| Compound | Symmetry | Case | Theory | B0 [GPa] |
|---|---|---|---|---|
| HfGe | Pnma, #62 | constrained to the HfSi lattice | PET-OMat-S (machine-learned potential) | 167 |
| NiAgRu₆ | P2/m, #10 | - | MACE-MPA-0 (machine-learned potential) | 240 |
| ScPt₃Ge | P4mm, #99 | - | MACE-MPA-0 (machine-learned potential) | 115 |
| V3PtN | Pm-3m | - | BEEF-vdW | 242 |